Compound  Space group  Theory  Theoretical band gap [eV]
InAl5Sb6  P31m  DFT-PBE  0.79